Calculated properties

We ran r2SCAN+U, scaled to measurement on niningerite (MgS) and found that its Mn²⁺ emission energy (r2SCAN+U) is 1.83 eV.

We ran r2SCAN+U, scaled to measurement on CaSnF6 (R-3) (ion: Mn2+) and found that its Mn²⁺ emission energy (r2SCAN+U) is 2.362 eV.

We ran r2SCAN+U, scaled to measurement on Sc₂Zn₂O₅ (R3m) and found that its Mn²⁺ emission energy (r2SCAN+U) is 2.03 eV.

When SnCaTeO₆ (P312) is calculated with r2SCAN+U, scaled to measurement, the Mn²⁺ emission energy (r2SCAN+U) is 2.44 eV.